Q: What does HSE06 give for scandium aluminate (space group P2₁/m, #11)?
A: The lattice parameter a is 5.155 Å, the lattice constant b is 3.234 Å, the c lattice constant is 7.428 Å, the density is 3.371 g cm⁻³, the average nearest-neighbour interatomic distance is 1.846 Å and the cell angle beta (conventional cell) is 107.4 deg.
Experimentally, ScAlO3 (perovskite, Pnma) has a density of 4.28 g/cm³.

Q: What does r2SCAN give for V₃W₂Al (space group P4/mmm, #123)?
A: The lattice parameter a is 3.124 Å, the c lattice constant is 8.861 Å, the density is 10.52 g cm⁻³ and the average nearest-neighbour interatomic distance is 2.633 Å.

Q: What does r2SCAN give for MgAgCl₃ (space group R-3, #148) (under biaxial strain of +1.5% in the (0001) plane)?
A: The lattice parameter a is 6.620 Å, the c lattice constant is 17.83 Å, the density is 3.511 g cm⁻³, the average nearest-neighbour interatomic distance is 2.538 Å, the shortest bond length from Cl to its first coordination sphere is 2.516 Å and the maximum distance from Cl to its first-shell neighbors is 2.627 Å.

Task: estimate the r²SCAN+D3(BJ) result for TaMo₃Se₇Te (space group P3m1, #156) (external pressure of 1.5 GPa).
Answer: lattice parameter a 3.351 Å, c lattice constant 25.60 Å, density 7.666 g cm⁻³, average nearest-neighbour interatomic distance 2.552 Å, shortest bond length from Se to its first coordination sphere 2.517 Å and maximum distance from Se to its first-shell neighbors 2.567 Å

Q: What does r2SCAN give for RuTiAl (space group I4mm)?
A: The lattice parameter a is 3.099 Å, the c lattice constant is 9.177 Å, the density is 6.630 g cm⁻³, the average nearest-neighbour interatomic distance is 2.611 Å, the shortest bond length from Ru to its first coordination sphere is 2.609 Å and the maximum distance from Ru to its first-shell neighbors is 2.616 Å.

Task: estimate the r2SCAN result for Cr3Si-type Ti₃Pt (external pressure of 4.5 GPa).
Answer: lattice parameter a 4.980 Å, density 9.107 g cm⁻³, average nearest-neighbour interatomic distance 2.564 Å, shortest bond length from Ti to its first coordination sphere 2.490 Å, maximum distance from Ti to its first-shell neighbors 3.050 Å and volumetric change -2.491 %
When Ti3Pt (A15, Pm-3n) at ambient pressure is measured, a = 5.034 Å.

Q: What does r2SCAN give for beryllium telluride (space group P4₂/mnm, #136)?
A: The lattice parameter a is 6.888 Å, the c lattice constant is 4.018 Å, the density is 4.760 g cm⁻³, the average nearest-neighbour interatomic distance is 2.430 Å, the shortest bond length from Te to its first coordination sphere is 2.430 Å and the maximum distance from Te to its first-shell neighbors is 2.481 Å.
When BeTe (zincblende, F-43m) is measured, the density is 5.09 g/cm³ (calculated density).

Q: What does HSE06 give for CoIr₃Sb₄Te₄ (space group R3, #146) (under biaxial strain of -1.2% in the (0001) plane)?
A: The lattice parameter a is 8.889 Å, the c lattice constant is 11.12 Å, the density is 10.69 g cm⁻³, the average nearest-neighbour interatomic distance is 2.585 Å, the shortest bond length from Te to its first coordination sphere is 2.572 Å and the maximum distance from Te to its first-shell neighbors is 2.785 Å.